sinoite (Si2N2O), silicon–oxygen divacancy, charge 0, spin 1, about C1 symmetry, nucleus: N with 2 Si at 1.69 Å, with the most spin
functional: r²SCAN on HSE06 geometries
remark: the ground state is unsure
quadrupole coupling eQVzz/h of ¹⁴N: 4.98 MHz
net spin on the atom (in its Voronoi cell): 0.753 electrons

β-Si3N4 (space group P6_3/m), substitutional P on the Si site complexed with substitutional B on the Si site, charge -1, spin 1/2, about C1 symmetry, nucleus: N with 1 B at 1.60 Å, 1 P at 1.67 Å and 1 Si at 1.76 Å, 1.67 Å from the atom with the most spin
functional: r²SCAN on HSE06 geometries
remark: this charge is never the stable one
quadrupole coupling eQVzz/h of ¹⁴N: -2.47 MHz
net spin on the atom (in its Voronoi cell): 0.098 electrons